Computed values

compound, symmetry, case, theory, result
Ru2O5, C2/c, bands: r2scan, r2SCAN, frontier d-band width W 3.20 eV; dominant hopping parameter t for the frontier d bands 0.560 eV; dimension of the network formed by the dominant hoppings tij 1; on-site energy spread within the frontier d manifold 0.32 eV
CuZnO2, "C2/m, #12", bands: r2scan, r2SCAN, frontier d-band width W 1.38 eV; dominant hopping parameter t for the frontier d bands 0.115 eV; on-site energy spread within the frontier d manifold 0.00 eV